DFT results

Calculations on an aluminum atom occupying a zirconium lattice site complexed with an oxygen vacancy defect in ordered Hf$_{0.5}$Zr$_{0.5}$O$_2$ in Pc (polar orthorhombic phase, Hf and Zr in alternate (001) planes, charge 0, spin 1/2, on the O site with 2 Hf and 2 Zr at a mean 2.19 Å, about C1 symmetry, nucleus: O with 2 Hf at 2.14 to 2.23 Å and 2 Zr at 2.16 to 2.24 Å, 2.24 Å from the atom with the most spin) with HSE yield a ¹⁷O Fermi contact term of -8.26 MHz, an A$_{dip}$(¹⁷O) (A∥ = A$_{iso}$ + 2A_dip) of -3.51 MHz, a ¹⁷O C$_Q$ of -1.28 MHz, an asymmetry parameter of the electric-field-gradient (EFG) tensor of 0.35, an atomic spin population (Voronoi partitioning) of 0.055 electrons and a l = 0 projected spin population in the atom's PAW sphere of 0.001 electrons.